{"compound": "WSe2–MoSe2 bilayer stacked AbA–CbC with the upper MoSe2 layer rotated in plane by 180°", "system": "sites lettered from the bottom, anions in capitals, strained to a common lattice, doped by two symmetric gates, carriers at 300 K, atoms held fixed, steps are vacuum above minus below, each extrapolated to the plane midway between the outermost atoms", "method": "rev-vdW-DF2 with spin-orbit coupling", "remark": "the same calculation in r2SCAN+rVV10 missed its lab check", "electrostatic potential step with 3×10¹³ holes per cm² [mV]": -202.8, "electrostatic potential step with 1×10¹³ holes per cm² [mV]": -120.2, "electrostatic potential step with 0.3×10¹³ holes per cm² [mV]": -63.8, "electrostatic potential step with no carriers [mV]": -39.0, "electrostatic potential step with 0.3×10¹³ electrons per cm² [mV]": -48.6, "electrostatic potential step with 1×10¹³ electrons per cm² [mV]": -67.9}
{"compound": "a 4-layer stack of MoSe2 in AbA BcB AbA BcB stacking", "system": "sites lettered from the bottom, anions in capitals, doped by two symmetric gates, carriers at 300 K, atoms held fixed, steps are vacuum above minus below, each extrapolated to the plane midway between the outermost atoms", "method": "r2SCAN+rVV10", "remark": "this method missed its lab check", "electrostatic potential step with 3×10¹³ holes per cm² [mV]": -43.4, "electrostatic potential step with 1×10¹³ holes per cm² [mV]": -53.3, "electrostatic potential step with 0.3×10¹³ holes per cm² [mV]": -51.2, "electrostatic potential step with no carriers [mV]": -48.4, "electrostatic potential step with 0.3×10¹³ electrons per cm² [mV]": -48.4, "electrostatic potential step with 1×10¹³ electrons per cm² [mV]": -41.9}
{"compound": "a 4-layer stack of WSe2 in AbA BcB AbA BcB stacking", "system": "sites lettered from the bottom, anions in capitals, doped by two symmetric gates, carriers at 300 K, atoms held fixed, steps are vacuum above minus below, each extrapolated to the plane midway between the outermost atoms", "method": "LDA", "remark": "the same calculation in r2SCAN+rVV10 missed its lab check", "electrostatic potential step with 3×10¹³ holes per cm² [mV]": -64.2, "electrostatic potential step with 1×10¹³ holes per cm² [mV]": -74.3, "electrostatic potential step with 0.3×10¹³ holes per cm² [mV]": -70.6, "electrostatic potential step with no carriers [mV]": -67.4, "electrostatic potential step with 0.3×10¹³ electrons per cm² [mV]": -68.0, "electrostatic potential step with 1×10¹³ electrons per cm² [mV]": -66.0}
{"compound": "a 4-layer stack of InSe in AbbA BccB CaaC AbbA stacking", "system": "sites lettered from the bottom, anions in capitals, doped by two symmetric gates, carriers at 300 K, atoms held fixed, steps are vacuum above minus below, each extrapolated to the plane midway between the outermost atoms", "method": "rev-vdW-DF2 with spin-orbit coupling", "remark": "the same calculation in r2SCAN+rVV10 missed its lab check", "electrostatic potential step with 3×10¹³ holes per cm² [mV]": -18.8, "electrostatic potential step with 1×10¹³ holes per cm² [mV]": -20.9, "electrostatic potential step with 0.3×10¹³ holes per cm² [mV]": -22.2, "electrostatic potential step with no carriers [mV]": -22.8, "electrostatic potential step with 0.3×10¹³ electrons per cm² [mV]": -26.1, "electrostatic potential step with 1×10¹³ electrons per cm² [mV]": -30.5}